Simulation summary

calcite-type gallium borate, Ga-site Sn, substituted fraction x = 1/8; DFT (r2SCAN); net spin moment of the cell: 1 μB
Cr2O3 in R-3c, neutral Cr interstitial, 40-atom cell; rSCAN; net spin moment of the cell: 0.000 μB; largest spin moment on one atom: 2.739 μB
ordered Mg0.5Cd0.5Te in P3m1, No. 156, Te-site As (next to 3 Cd and 1 Mg), substituted fraction x = 1/18; DFT (r2SCAN) (remark: doubtful); net spin moment of the cell: 0.498 μB; largest spin moment on one atom: 0.090 μB
SrMg2As2 in P-3m1, No. 164, neutral As vacancy, -3% biaxial strain in the (0001) plane of the ordered structure, 30-atom supercell; DFT (LDA) (remark: doubtful); net spin moment of the cell: 0.000 μB; largest spin moment on one atom: 0.000 μB
Hf3ZrS5Se3 in Pm, neutral S vacancy (site 4 of 5), 24-atom cell; PBE+D3(BJ) (remark: doubtful: the moment doesn't fit the electron count, so bands are partly filled on this k-mesh); net spin moment of the cell: 1.541 μB; largest spin moment on one atom: 0.190 μB
SrAg4CdO4 in C2, No. 5, neutral Ag vacancy (site 1 of 2), 30-atom host supercell; DFT (r2SCAN); net spin moment of the cell: 0.947 μB; largest spin moment on one atom: 0.111 μB
ordered Ge1.5Si1.5N4 in R3, No. 146, neutral Si vacancy, 28-atom host supercell; DFT (LDA); net spin moment of the cell: 3.999 μB; largest spin moment on one atom: 0.474 μB
Ga4ScAlAs6 in Cm, No. 8, neutral As vacancy (site 4 of 6), 36-atom host supercell; DFT-PBE (remark: doubtful); net spin moment of the cell: 0.258 μB; largest spin moment on one atom: 0.019 μB